## V2HgP4O14 [No. 2], -3% biaxial strain parallel to (010), zero out-of-plane strain
DFT (PBE) results
remark: doubtful
energy relative to the unstrained cell: 14.33 meV/atom
mean in-plane stress, positive in tension: -5.514 GPa

## 4H-GeC, (0001)-plane biaxial strain: -2%
DFT-LDA results
remark: without LO-TO splitting
highest zone-center phonon frequency: 810 cm-1